Calculated properties

Ni2PtSi6 [C2/c] / r²SCAN / net spin moment: 0.00 μB/atom
TaMoN [P4/nmm] / rev-vdW-DF2 / net spin moment: 0.00 μB/atom
Ga8SbBr8Cl7 [P2] / rev-vdW-DF2 / net spin moment: 0.00 μB/atom
IrCu [Fd-3m] / r²SCAN / net spin moment: 0.00 μB/atom
BaThSbS [P4/nmm] / r2SCAN+rVV10 / net spin moment: 0.00 μB/atom
Mg2Ta2Mo3N8 [Cmc21] / GGA-PBEsol / net spin moment: 0.00 μB/atom
α-yttrium pyrosilicate / PBE0 / net spin moment: 0.00 μB/atom
Sc3ZrC2NH2 [R3m] / r²SCAN / net spin moment: 0.00 μB/atom
BiMo2O6 [C2/c] / r²SCAN / net spin moment: 0.00 μB/atom
Li2CuVS4 [I-42m] / r²SCAN / net spin moment: 0.00 μB/atom
Zr7TiNi7As8H [Pm] / r²SCAN / net spin moment: 0.00 μB/atom
Sm23Mg4Pt7 [P63mc] / r²SCAN (remark: 4f moments left out) / net spin moment: 0.05 μB/atom